When the recoil ejection of SiBr from the surface of H-passivated Si(100)-2×1 (one H on every dimer atom) after H-to-Br exchange at an areal density of 5.1 nm⁻² (COM kick to SiBr along the outward normal, E_recoil = 17.54 eV, 3 Si-Si bonds to slab, group's Si at depth 2.08 Å from topmost atom, A_cell = 1.18 nm², T = 0 K, one run) is calculated with r²SCAN molecular dynamics, the force on the SiBr group directed back towards the surface at 9.35 fs is 3.37 eV/Å, the force on the SiBr group directed back towards the surface at 19.14 fs is 4.64 eV/Å, the force on the SiBr group directed back towards the surface at 29.24 fs is 4.11 eV/Å, the force on the SiBr group directed back towards the surface at 39.75 fs is 2.17 eV/Å, the force on the SiBr group directed back towards the surface at 52.6 fs is 1.73 eV/Å and the force on the SiBr group directed back towards the surface at 64.23 fs is 1.64 eV/Å.